Simulation summary

Q: What does r2SCAN on rescaled PBEsol geometries give for a freestanding NW (wire axis ∥ [100], D = 0.59 nm) of Co (space group Fm-3m, No. 225) (9 atoms/cell, 300 K, I ∥ wire axis) (remark: not checked against measurements; another spin state competes)?
A: The conductance in the ballistic limit is 4.89 G₀, the area-normalized ballistic conductance is 1.37 ×10¹⁵ S/m², the ballistic conductance per area normalized to the bulk value is 1.09, the bulk-normalized conductivity (CRTA, same τ as bulk) is 0.867 and the majority-spin fraction of the ballistic conductance is 41 %.

Q: What does LDA give for AbA/BcB/AbA/BaB/AbA-stacked 5-layer MoS2 (stacking notation starts at the bottom, capitals mark anions) (remark: not checked against measurements)?
A: The computed E_g is 0.79 eV.

Task: estimate the ωB97M-V//PBE0-D3(BJ) result for the gas-phase reaction AlMe2(OSiH3) → AlMe2 + OSiH3 (remark: not checked against measurements).
Answer: bond dissociation enthalpy at 298 K 576.8 kJ mol⁻¹, ΔG_rxn at 298 K and 1 bar 537 kJ mol⁻¹, ΔG_rxn at 500 K and 1 bar 506 kJ mol⁻¹ and ΔG_rxn at 700 K and 1 bar 476 kJ mol⁻¹

Task: estimate the r2SCAN ΔSCF on r2SCAN+rVV10 geometries result for a C atom (bonded to 3 H and N; one of 10 alike) of intact adsorbed Ta(NMe2)5 on amorphous InGaZnO4 with 6.9 OH per nm² (coverage 0.86 per nm²) (remark: not checked against measurements; one small patch, and a learned potential made the glass; the surface is metastable, as it has a lower form; at best metastable, as a reacted form is lower).
Answer: core-level C 1s binding-energy shift (relative to C bonded to 3 H and N in gaseous Ta(NMe2)5) -1.01 eV, initial-state part of the C 1s shift (relative to C bonded to 3 H and N in gaseous Ta(NMe2)5) 0.18 eV and final-state (screening) part of the C 1s shift (relative to C bonded to 3 H and N in gaseous Ta(NMe2)5) -1.19 eV